Computed values

Q: What does MACE-MPA-0 (machine-learned potential) give for Cd2As2O7 (#2)?
A: The E_form is -1.4 eV per atom.